MACE-MPA-0 (machine-learned potential) gives CdAuSrGe₂ (I4̄m2) a lowest zone-center optical phonon frequency (negative if imaginary) of 31.51 cm⁻¹.
r2SCAN gives Be4CdTe5 (I-4m2) a hole effective mass (harmonic mean over directions) of 0.344 m0 and a median ħω of optical transitions of 5.428 eV.
EAM (force field) predicts that Pd₃Pt₁₂Co (P4/mmm) has a polycrystalline shear modulus in the Voigt-Reuss-Hill approximation of 67.49 GPa, an isotropic Young's modulus in the Voigt–Reuss–Hill (VRH) scheme of 187.6 GPa, an elastic stiffness coefficient c11 of 351.0 GPa, an elastic stiffness coefficient c12 of 255.5 GPa, an elastic stiffness coefficient c13 of 251.7 GPa and an elastic stiffness coefficient c33 of 335.5 GPa.
AM05 predicts that Al₅CuRu₄ (P4/mmm) (+1.5% uniaxial strain along [100]) has a computed band gap Eg of 0.00 eV.